Compound, System, Functional, Remark, Change in the electron barrier on polarization switching (pointing away from the electrode minus toward it) [eV]
short-circuited W(110)/Hf0.5Zr0.5O2(001)/W(110) capacitor with a polar Pca2_1 film, "8 cation planes thick, ordered alloy, bcc W strained to fit the film, single domain, polarization counted from cubic fluorite, with Si in place of all the outermost cations at its top interface, at the bottom electrode", TASK on r²SCAN+rVV10 geometries, the same calculation in r2SCAN+rVV10 missed its lab check; an interface reacted; includes any change in the interface's bonding, -0.56
short-circuited Pt(001)/PbTiO3(001)/Pt(001) capacitor with a tetragonal P4mm film, "17 cation planes thick, ending in TiO2, fcc Pt strained to fit the film, abrupt single-domain model, with Sn in place of all the outermost cations at its top interface, at the bottom electrode", PBEsol on r²SCAN+rVV10 geometries, "the same calculation in r2SCAN+rVV10 missed its lab check; carriers spilled into the film in r2SCAN+rVV10, so barriers and fields reflect a pinned band edge, not the interface; includes any change in the interface's bonding", 0.66